First-principles data

Crystal & Space group & System & Theory & Remark & Result \\
\hline
Sn2MnTe4 & C2/m & spin-parallel state & DFT (r2SCAN) & - & D(E) averaged from about 0.4 eV below to about 0.4 eV above EF 0.433 states/eV per atom; spin polarisation near the Fermi level 4.40 %; maximum site-projected spin moment 4.178 μ_B \\
Mg6RhPt5 & Cmmm & - & BEEF-vdW & - & D(E) averaged from about 0.4 eV below to about 0.4 eV above EF 0.275 states/eV per atom \\
LiNiS2 & C2/m & external pressure of 6 GPa & DFT (PBEsol) & - & D(E) averaged from about 0.4 eV below to about 0.4 eV above EF 0.587 states/eV per atom \\
PdPt3Se8 & R-3 & ε_biax = +0.8% in the (0001) plane & hybrid DFT (HSE06) & - & D(E) averaged from about 0.4 eV below to about 0.4 eV above EF 0.433 states/eV per atom; energy relative to the unstrained structure 1.133 meV atom⁻¹; mean in-plane normal stress in the tension-positive convention 1.224 GPa \\
ZrNbFe2P2 & Pmn21 & +1.5% [001]/[010] shear strain & hybrid DFT (HSE06) & doubtful: the average over energy may be far from the value at the Fermi level itself, and can even change the other way & D(E) averaged from about 0.4 eV below to about 0.4 eV above EF 0.381 states/eV per atom \\
HfZr2MoN4 & C2 & - & hybrid DFT (HSE06) & - & D(E) averaged from about 0.4 eV below to about 0.4 eV above EF 0.239 states/eV per atom \\
Al2Ga2N2PAs & Amm2 & Amm2-type order, 50% pairs of dissimilar atoms & DFT (PBEsol) & - & D(E) averaged from about 0.4 eV below to about 0.4 eV above EF 0.100 states/eV per atom; ΔE relative to the Cm configuration 1.767 meV atom⁻¹ \\
Zr4Ir4Si3Ge & Pm & -3% uniaxial strain along [100] & hybrid DFT (HSE06) & - & D(E) averaged from about 0.4 eV below to about 0.4 eV above EF 0.429 states/eV per atom; energy relative to the unstrained structure 13.04 meV atom⁻¹; uniaxial normal stress (compression negative) -8.534 GPa \\